DFT results

BiSc(BO3)2 in No. 148 | DFT (r2SCAN) | average Bi Bader charge: 2.08 e | average Sc Bader charge: 2.19 e | average B Bader charge: 2.41 e | average O Bader charge: -1.52 e
C22H24Cl2Cu2F2N4O12 in P-1 | r2SCAN+rVV10 | N 2p orbital occupancy per atom: 3.5 | barycentre of the filled part of the N 2p band referenced to the valence band edge E_v: -5.24 eV | H 1s orbital occupancy per atom: 0.6 | barycentre of the filled part of the H 1s band referenced to the valence band edge E_v: -5.91 eV | Cu 3d orbital occupancy per atom: 9.3 | barycentre of the filled part of the Cu 3d band referenced to the valence band edge E_v: -2.51 eV